- beta-Si3N4 (P63/m), Hf on Si's site next to P on Si's site, charge 0, spin 1/2, about C1 symmetry, nucleus: Si with 4 N at 1.73 to 1.74 Å, 4.61 Å from the atom with the most spin: PBEsol on HSE06 geometries (remark: this charge is never the stable one; the isotropic part lacks core polarization) isotropic ²⁹Si hyperfine parameter A_iso -68.5 MHz, anisotropic HF interaction constant b for ²⁹Si (defined by A∥ = a + 2b) -3.87 MHz